Simulation summary

Task: estimate the r2SCAN + SOC result for n-type carriers in pyrite-type ZnSe2 (remark: The undoped crystal's own electrons and holes change the coefficient by 10 μV/K or more up to 10¹⁸ per cm³ at 900 K, and the second set's often at heavier doping and lower temperature too. Those values hang on the gap, and on giving electrons and holes the same relaxation time. r2SCAN usually makes a gap too narrow. HSE06 gives these bands a gap of 1.64 eV).
Answer: Seebeck coefficient at 900 K (doping 1e+18 per cm³) -604 μV/K, Seebeck coefficient at 900 K (doping 1e+19 per cm³) -522 μV/K, Seebeck coefficient at 900 K (doping 1e+20 per cm³) -326 μV/K and Seebeck coefficient at 900 K (doping 1e+21 per cm³) -144 μV/K

Q: What does r2SCAN + SOC give for n-type carriers in Ag2GeF6 [P21/c, No. 14]?
A: The Seebeck coefficient at 900 K (doping 1e+18 per cm³) is -545 μV/K, the Seebeck coefficient at 900 K (doping 1e+19 per cm³) is -348 μV/K and the Seebeck coefficient at 900 K (doping 1e+20 per cm³) is -164 μV/K.

Task: estimate the r2SCAN + SOC result for electrons in ScAs3S6 [P21/m] (remark: The undoped crystal's own electrons and holes change the coefficient by 10 μV/K or more up to 10¹⁸ per cm³ at 900 K, and the second set's often at heavier doping and lower temperature too. Those values hang on the gap, and on giving electrons and holes the same relaxation time. r2SCAN usually makes a gap too narrow. HSE06 gives these bands a gap of 1.25 eV).
Answer: Seebeck coefficient at 900 K (doping 1e+18 per cm³) -369 μV/K, Seebeck coefficient at 900 K (doping 1e+19 per cm³) -410 μV/K, Seebeck coefficient at 900 K (doping 1e+20 per cm³) -224 μV/K and Seebeck coefficient at 900 K (doping 1e+21 per cm³) -56 μV/K

Task: estimate the HSE06 + SOC result for electrons in orthorhombic NaTaO3 [Pnma].
Answer: Seebeck coefficient at 900 K (doping 1e+18 per cm³) -712 μV/K, Seebeck coefficient at 900 K (doping 1e+19 per cm³) -515 μV/K, Seebeck coefficient at 900 K (doping 1e+20 per cm³) -322 μV/K and Seebeck coefficient at 900 K (doping 1e+21 per cm³) -145 μV/K